HISS gives oxygen-vacancy–hydrogen complex near the interface of an amorphous HfO$_{2}$ film on amorphous InGa$_{3}$Zn$_{2}$O$_{8}$ (0.7 Å into the a-InGa$_{3}$Zn$_{2}$O$_{8}$ from interface 1) (remark: one site in one model; the passivant doesn't stay bonded at the defect; its depth differs with its charge; the same calculation in HSE06 missed its lab check) a thermodynamic charge-state transition energy (+3/+1) measured from the valence band top of amorphous InGa$_{3}$Zn$_{2}$O$_{8}$ of 3.74 eV.
HSE06 hybrid DFT predicts that O_i point defect near the interface of a-Al$_{2}$O$_{3}$ on a-InGa$_{3}$Zn$_{2}$O$_{8}$ (1.2 Å into the amorphous Al2O3 from interface 2, bonded to 1 Ga + 1 O + 1 Zn at charge +2, bonded to 2 Al + 1 Zn at charge -2) (remark: one site in one model; a metastable level; includes a wider rearrangement of the stack; not converged with the cell's size; this method missed its lab check) has a thermodynamic charge-state transition energy (-1/-2) measured from the valence band top of amorphous InGa$_{3}$Zn$_{2}$O$_{8}$ of 1.80 eV, a (-1/-2) charge transition level below the CBM of amorphous InGa$_{3}$Zn$_{2}$O$_{8}$ of 1.06 eV, a thermodynamic charge-state transition energy (-1/-2) measured from the valence band top of amorphous Al$_{2}$O$_{3}$ of 1.45 eV and a (-1/-2) charge transition level below the CBM of amorphous Al$_{2}$O$_{3}$ of 3.99 eV.